Calculated properties

We ran DFT-PBE on Ca3Co2Ge3 [Cmcm] and found that its volume per atom is 20 A^3/atom. We ran AM05 on PtNiGeSi [P2₁/m] and found that its volume per atom is 14 A^3/atom.